trigonal K<sub>3</sub>As<sub>2</sub>Br<sub>9</sub> [P-3m1] by DFT-r2SCAN => E<sub>g</sub> (r2SCAN, no SOC) 1.99 eV
TlYCdCl6 [P-31c] by DFT-r2SCAN => E<sub>g</sub> (r2SCAN, no SOC) 4.04 eV
rhombohedral CdAg<sub>2</sub>Cs<sub>2</sub>Cl<sub>6</sub> [R-3m] by DFT-r2SCAN => E<sub>g</sub> (r2SCAN, no SOC) 2.39 eV
hexagonal K<sub>3</sub>TeS<sub>2</sub> [P-62m] by DFT-r2SCAN => E<sub>g</sub> (r2SCAN, no SOC) 0.63 eV